Simulation summary

| crystal | case | functional | remark | result |
|---|---|---|---|---|
| H-Si(110) surface with each top Si atom singly terminated | etch step (*Si)Si(OH)3 + H2O(g) + NH3(g) → *SiH + NH3(g) + Si(OH)4(g) (H2O breaking the last Si-Si back bond, with NH3 as the proton's relay; once the site has reacted with 2 H2O), lateral cell size: 1.25 nm² | RPBE//r2SCAN+rVV10 | r2SCAN+rVV10 missed its lab check on barriers; a higher saddle may lie on the way; may include the relief of strain in an etched pit; the saddle covers only a later part of the step; the saddle covers only part of the step | reverse barrier from the adsorbed products 2.71 eV |
| Sc impurity at the bcc Mo Σ5 (210)[001] symmetric tilt GB | solute in place of Mo, solute density per area 1.13 nm⁻² | PBEsol + Landauer transport | the same calculation in r2SCAN missed its lab check on pure metals' clean boundaries; may not be converged | change in specific resistance relative to the clean grain boundary 0.011 fΩ m²; ASR (area-specific resistance) 0.918 fΩ m²; electron reflection coefficient R (mean) 53.5 %; specific Landauer conductance (per unit area) 0.5826 ×10¹⁵ S/m² |
| polar Pca2₁ phase of Hf0.25Zr0.75O2 with 12.5 cat.% Y and compensating vacancies on 3.12% of O sites | 0 GPa, one Zr21Hf7Y4O62 quasirandom supercell, lowest of the unconstrained ferroelectric switching paths found, 32 formula units | HSE06 on r2SCAN+rVV10 geometries | not checked against measurements; a more distorted form of the stress-free polar phase is lower | polarization reversal barrier 11.0 meV per formula unit |
| initially clean anatase TiO2(001) after substitution of 7.0 O atoms per nm², each by 2 Br | in-plane supercell area: 1.28 nm2 | r2SCAN+rVV10 | a rebuilt layer, which a real surface needn't reach; the starting surface has a lower form | mean QTAIM (Bader) atomic charge of added Br bonded to 1 Ti -0.47 e; mean bonded Br-Ti interatomic distance, added Br attached to 1 Ti 2.356 Å |
| wurtzite ZnO alloyed with Cd at 25% of the cation sites | (0001)-oriented film at -1% biaxial strain, single Zn36Cd12O48 special quasirandom structure, lowest unconstrained polarization-switching path found for 48 formula units | r2SCAN | not checked against measurements | polarization reversal barrier 60.0 meV per formula unit |
| amorphous In-Zn oxide (In:Zn = 2:1) | Zn atom (bonded to 4 O at 1.91 to 2.07 Å), defect-free, quenched sample 4 | HSE06 on r2SCAN geometries | such values missed their lab check; a learned potential made the glass | C_Q(⁶⁷Zn) -24.6 MHz |
| SiGe (F-43m) with Mn on 6.25% of the Ge sites (1.5×10²¹ cm⁻³) | ordered alloy, periodic array of neutral dopants, at the undoped r2SCAN lattice, no spin-orbit coupling | HSE06 on r2SCAN geometries | not checked against measurements; its carriers are neither clearly free nor bound; the valence band edge is ill-defined | ΔE_VBM (doped − undoped, lowest sublevel, maj. spin) -0.624 eV; spectral weight of the lowest component of the split valence band maximum in the majority-spin channel 38 %; doping-induced valence-band-edge shift ΔEv for the second-lowest split component (majority spin) 0.932 eV; majority-spin spectral weight carried by the second-lowest level arising from the splitting of the valence band maximum (VBM) 57 % |
| SiO2 on Si0.75Ge0.25(001) strained to Si | Si dangling bond (backed by two Si and one Ge, a centre of the Pb family) with added F near the interface, 0.9 Å into the Si0.75Ge0.25 from interface 1 | HSE06 | one site in one model; the site was built around H, so may be tight; a lower structure may be missing; not checked against measurements | final-minus-initial energy of the passivation reaction, exchanging atoms with molecular F2, at EF = Ev + Eg/2 of Si0.75Ge0.25 -4.84 eV; passivation reaction energy (negative if exothermic) from HF, releasing 1/2 H2, Fermi level at mid-gap of Si0.75Ge0.25 -1.94 eV |